Computed values

crystal; case; theory; As-Sb bond length of the newly formed bond in the product [Å]
SiO2(101) surface (α-cristobalite) bearing 4.9 OH/nm² as single silanols; "reaction O-As(OEt)2* + Sb(SiMe3)3 → O-As(OEt)(Sb(SiMe3)2)* + SiMe3(OEt) (ligand swap with a co-reactant; following O-H* + As(OEt)3 → O-As(OEt)2* + EtOH; the grafted As is bonded to one O of the surface), 1.63 nm² supercell"; r²SCAN+rVV10; 2.68